DFT results

PBEsol + dilute-defect thermodynamics with r2SCAN vibrations gives Alᵢ in monoclinic AlCu (C2/m) (most stable open-site configuration found, dumbbells excluded, monoclinic angle β = 125°) (remark: not checked against measurements) a log10 ceq (per lattice site) at 400 °C, stoichiometric composition of -11.1, a log10 of the equilibrium defect concentration per lattice site at 400 °C with 0.2 at.% excess Al of -10.5 and a log10 of the equilibrium defect concentration per lattice site at 400 °C with 0.2 at.% excess Cu of -11.6.

HSE06//r2SCAN+rVV10 predicts that hydroxylated monoclinic ZrO₂(1̄11), with 4.5 bridging OH per nm², after replacing 4.5 OH per nm² by Cl (surface area of 1.33 nm² per cell) has an E_vac(modified) − E_vac(unmodified), each relative to the potential deep in the slab of 1.60 eV.

ωB97M-V//ωB97X-D3(BJ) gives the gas-phase dissociation SiH(OSiH3)⁺ → Si(OSiH3) + H⁺ (remark: not checked against measurements) a 0 K dissociation energy of 8.25 eV.

r2SCAN + T-matrix and Boltzmann transport predicts that W_Si in beta-carborundum ([defect] = 1×10²⁰ cm⁻³, q = +2, ignoring scattering from mobile carriers) (remark: this method missed its lab check on dopants that give free carriers; the defect's scattering is probably a little low) has a ⟨τph-def⁻¹⟩ at 2 THz (IFC perturbation only) of 0.14 ns⁻¹, a ⟨τph-def⁻¹⟩ at 3 THz (IFC perturbation only) of 0.73 ns⁻¹, a ⟨τph-def⁻¹⟩ at 4 THz (IFC perturbation only) of 2.3 ns⁻¹, a ⟨τph-def⁻¹⟩ at 6 THz (IFC perturbation only) of 11 ns⁻¹, a ⟨τph-def⁻¹⟩ at 8 THz (IFC perturbation only) of 37 ns⁻¹ and a ⟨τph-def⁻¹⟩ at 12 THz (IFC perturbation only) of 47 ns⁻¹.

LC-ωPBE-D3(BJ)/SMD//B3LYP-D4 gives the aqueous cleavage of the Ge-Si bond of GeH2(SiH3)-SiH3 (a cluster model of SiGe) by F⁻ (3 further explicit waters, etchant at 1 mol/L, direct path with no adduct) (remark: this method missed its lab check) a Gibbs free energy of the reactant complex relative to the separated reactants at 25 °C of 37.0 kJ mol⁻¹, a Gibbs energy of the first transition state relative to the separated reactants (Ge-F forms, Ge-O forms and Ge-Si breaks, 25 °C) of 187.6 kJ/mol, a free energy at 25 °C of the bond-cleaved intermediate with a new group on the centre, relative to the isolated reactants of 183.0 kJ mol⁻¹, a G_rel of the 2nd TS (H transfer, 25 °C, reference: reactants at infinite separation) of 180.1 kJ mol⁻¹ and a relative free energy of the product complex (PC) at 25 °C, with the sum of the isolated reactants set to zero of 66.1 kJ mol⁻¹.

ωB97M-V//ωB97X-D3(BJ) predicts that the gas-phase ion-pair formation e⁻ + Zn(tBu) → Zn⁺ + tBu⁻ + e⁻ (remark: not checked against measurements) has a thermochemical threshold at 0 K of 9.77 eV.

r2SCAN + a Boltzmann size-effect model predicts that cubic zirconium monophosphide ((111) surface orientation, [101̄] transport direction, no grain boundaries, purely diffuse surface scattering) (remark: not checked against measurements; its bulk resistivity comes from a calculation that missed its lab check) has a thin-film resistivity at 295 K and 5 nm thickness of 39.2 micro-ohm cm, a thin-film resistivity at 295 K and 10 nm thickness of 33.0 micro-ohm cm and a thin-film resistivity at 295 K and 20 nm thickness of 30.2 micro-ohm cm.

r2SCAN+rVV10 gives Fe_In in cubic ordered In₀.₇₅Al₀.₂₅As (P4̄3m) (chemically ordered alloy) a Bader charge of the Fe atom in charge state 0 of 0.87 e and a Bader charge of the Fe atom in charge state -1 of 0.75 e.

HSE06 (relaxed in HSE06) predicts that one H atom captured in an O vacancy in a-InGaZnO_x (In:Ga:Zn = 2:3:1) (remark: a learned potential made the glass; not checked against measurements; in r2SCAN it would probably ionise first at some sites) has a σ of the lowest single-hop energy barrier over sites, metal-bound H → hydroxyl, charge +1 of 0.34 eV and a lowest single-hop barrier, standard deviation over sites (q = +1, H moves among the metals) of 0.61 eV.

PBE0-D3(BJ)//ωB97X-D3(BJ) predicts that the gas-phase dissociative ionization e⁻ + AlBr3(SMe2) → AlBr2(SMe2)⁺ + Br + 2 e⁻ (remark: not checked against measurements) has a thermochemical threshold at 0 K of 10.42 eV.

DFT-LDA predicts that ZrO₂:(Nb,N) in the polar Pca2₁ phase, 3.12% cation-site Nb and 1.56% anion-site N (cell and ions relaxed to zero stress, single Zr₃₁NbO₆₃N SQS cell, single-domain state, 1 along the long axis, 3 along P measured from the fluorite phase) (remark: not checked against measurements) has a C44 of 87 GPa, a C55 of 93 GPa and a C66 of 130 GPa.

DFT (PBEsol) gives polar orthorhombic (Pca21) HfO2 with Sr on 3.12% of the cation sites and compensating vacancies on 1.56% of the O sites ((001) film at -1% biaxial strain, one quasi-random Hf31SrO63 cell) (remark: not checked against measurements) an average clamped static dielectric constant of 21.5, a static relative permittivity εr along the film normal at constant strain of 22.4, a tr(ε∞)/3 of 5.09, a static k value along the long a-axis at fixed strain of 19.4, a b-axis static k value at fixed strain of 22.8 and a κ along the polar axis c (static, fixed strain) of 22.4.

HISS predicts that substitutional N at the O site in a-InGaZnO with In:Ga:Zn = 4:2:3 (O site originally coordinated by three In atoms at 2.05, 2.10 and 2.11 Å) (remark: a learned potential made the glass; not checked against measurements, and a related check on crystals missed; a single hole may be bound too weakly; one site in one model) has a trap depth Ec − Et (1+/0) of 1.75 eV, a trap depth Ec − Et (0/1−) of 0.25 eV, a trap level Et − Ev (1+/0) of 1.57 eV and a trap level Et − Ev (0/1−) of 3.07 eV.

rev-vdW-DF2//r2SCAN+rVV10 predicts that the reaction O(g) → O(surface) on O-covered Cu(100) at a coverage of 15.8 O atoms/nm², starting from the clean surface (surface area of 1.01 nm² per cell) (remark: r2SCAN+rVV10 missed its lab check; a rebuilt layer, which a real surface needn't reach; r2SCAN+rVV10's magnetism here may be an artefact) has a mean differential reaction energy over the range from zero to this coverage of -4.51 eV.

optB88-vdW//rev-vdW-DF2 predicts that the reaction 1/2 IrAl(s) + Al(C2H5)3(g) → 1/2 IrAl3(s) + 9/4 C(s) + 15/4 CH4(g) (remark: this method missed its lab check, putting depositions too far uphill) has an electronic energy of reaction of -2.45 eV, a Gibbs reaction energy at 200 °C, all gases at 1 bar each of -3.96 eV, a Gibbs reaction energy at 300 °C, all gases at 1 bar each of -4.24 eV and a Gibbs reaction energy at 400 °C, all gases at 1 bar each of -4.51 eV.

RPBE//r2SCAN+rVV10 predicts that the etch step Cl2(g) → Cl (on 1 Hf and 1 O) + Cl (on 1 Hf) (Cl2 breaking its Cl-Cl bond) on clean amorphous HfO₂ surface (surface area of 1.19 nm² per cell) (remark: not checked against measurements; one patch of a glass that a learned potential made) has an activation energy from the adsorbed state of 0.23 eV, an ETS relative to the separated reactants of 0.07 eV and a backward reaction barrier of 0.36 eV.

harmonic transition-state theory on r2SCAN+rVV10//rev-vdW-DF2 predicts that the reaction SiI* + H* → HI* + Si* on Si-terminated TiSi(210) (axes b < c < a) (remark: the same calculation in rev-vdW-DF2 missed its lab check on barriers; the saddle is only one stage's, and another may be higher; DFT didn't follow the whole path) has a log10 of the forward rate coefficient in s⁻¹ per surface site at 200 °C, for unit coverages of the reactants of -6.1, a log10 of the forward rate coefficient in s⁻¹ per surface site at 300 °C, for unit coverages of the reactants of -2.7, a log10 of the forward rate coefficient in s⁻¹ per surface site at 400 °C, for unit coverages of the reactants of -0.3 and a log₁₀(k_−1/s⁻¹), reverse step, per site with θ = 1 for each reacting adsorbate, T = 300 °C of 4.8.

r2SCAN ΔSCF gives a Ga atom (with a share of the trapped electrons; neighbours O at 1.86, 1.87 and 1.94 Å; nearest metal In at 2.76 Å; 1.69 Å from the defect) at an O vacancy (charge 0; the missing O was bonded to 2 In and 2 Ga; nearest metals Ga at 1.7 Å, In at 1.8 Å, In at 2.4 Å, Ga at 2.5 Å and In at 3.3 Å) in low-density a-InGaZnO₄ (ρ = 5.53 g/cm³) (remark: not checked against measurements; a learned potential made the glass) a core-electron binding energy shift ΔCEBE of Ga 2p from the Ga mean in the defect-free film of -0.46 eV.

r2SCAN+rVV10 predicts that Gd-substituted, oxygen-deficient TiO₂ (α-PbO₂ type, 2 Ti replaced and 1 O removed per 12 f.u.) (most stable configuration found, fully relaxed cell) (remark: this method missed its lab check; the rutile cell is partly reconstructed; the rutile cell can't hold a distortion that may lower it; the α-PbO2-type cell is partly reconstructed; these methods wrongly put other TiO2 phases below rutile; the α-PbO2-type cell's phonons weren't tested) has a ΔE vs. rutile of -96.3 meV per formula unit.

a collision-limit estimate on ωB97M-V//PBE0-D3(BJ) predicts that the gas-phase reaction GaH2(iPr) → GaH2 + iPr (remark: not checked against measurements) has a log10 k∞ (s⁻¹), upper bound, 200 °C of -11.7, a log10 k∞ (s⁻¹), upper bound, 300 °C of -6.4 and a log10 k∞ (s⁻¹), upper bound, 400 °C of -2.7.

RPBE+D4 gives Cu self-diffusion along the coherent interface of Cu(111) with two sheets of h-BN (lattices matched 1:1 by surface cells, in-plane rotation 0°, BN lattice strained to fit by 0.7% and 0.7%) (remark: the same calculation in r2SCAN missed its lab check; an idealized interface) a copper vacancy migration barrier in the [1̄01] direction of 0.69 eV, a copper vacancy migration barrier in the [12̄1] direction of 0.69 eV, an Em(Cu_i) along [1̄01], self-interstitial of 0.17 eV and an Em(Cu_i) along [12̄1], self-interstitial of 0.17 eV.

r2SCAN+rVV10 predicts that AlN (wurtzite), Y content 33.3% of cation sites ((0001) film, equibiaxial strain -3%, one SQS realization, cell contents Al₃₂Y₁₆N₄₈) has a volume per cation site of 24.33 Å3, a lattice parameter ratio c/a of 1.644, a mean dimensionless internal parameter, u of 0.3786 and a σin-plane, mean (+ tensile, − compressive) of -7.9 GPa.

transition-state theory on RPBE with PBEsol's prefactor gives a single Rh adatom at a B step (with a triangular microfacet), with Mg in every second site of its edge, of Rh(111) (remark: the same calculation in r2SCAN+rVV10 missed its lab check on barriers; the adatom is metastable, as it's lower once it enters or rearranges the surface; the added element's arrangement is assumed; the prefactor is assumed, and may be tenfold off) an exchange-mediated step-descent rate per path, 25 °C of 2e+07 s⁻¹, an exchange-mediated step-descent rate per path, 100 °C of 2e+08 s⁻¹, an exchange-mediated step-descent rate per path, 250 °C of 2.9e+09 s⁻¹ and an exchange-mediated step-descent rate per path, 400 °C of 1.2e+10 s⁻¹.

scalar-relativistic r2SCAN gives a pair of neutral Cu and Hf atoms in vacuum (head-on approach along the lowest potential curve found, at the stated c.m. energy) (remark: not checked against measurements) a distance of closest approach at 300 eV of 0.853 Å, a distance of closest approach at 1000 eV of 0.646 Å and a distance of closest approach at 3000 eV of 0.4716 Å.